Task: estimate the r2SCAN+rVV10+SOC result for In substituting for Mg in MgY2Rh [P4/mmm] (1 in 8) (remark: doubtful: it includes the strain energy of another functional's geometry).
Answer: substitution energy -1.25 eV